Calculated properties

[a mean-field microkinetic model on optB88-vdW//rev-vdW-DF2 (worse than guessing on published processes)] thermal atomic layer deposition of Ru on Ru(10-15) using CpRu(CO)2Et and O3, doses: 10 Pa for 2 s then 100 Pa for 10 s, with 5 s purges (remark: this model missed its lab check; every site acts as a step edge in the model; the precursor already loosens a ligand as it lands; the model has no sink for the precursor's carbon, so any that stays limits growth; saturation is unsure, as dense layers rebuild the surface; no growth of Ru, with solid RuO2 favoured; that may be false, as this functional puts deposition too far uphill): net Ru growth per cycle (100 °C) = 0.00 atoms/nm²